At the TASK on r²SCAN geometries level, B-doped 3C-SiC (F-43m, 7.6×10²⁰ cm⁻³, 1.56% of Si sites substituted) (neutral dopants in a periodic supercell, undoped r2SCAN lattice parameters, without SOC) (remark: not checked against measurements) shows an E$_{V}$ − E$_{F}$ (undoped host with the same number of holes in jellium) of 0.100 eV.
According to r²SCAN with HSE06 band edges, Fe$_{\mathrm{La}}$ in hexagonal La$_{2}$O$_{3}$ (best-case growth conditions for incorporation, μ_Fe = -3.12 eV and μ_La = -7.53 eV with the elemental standard states as zero) (remark: not checked against measurements) has a formation energy at the VBM for charge state -3 of 13.84 eV and a defect formation energy E^f for a mid-gap Fermi level of 1.26 eV.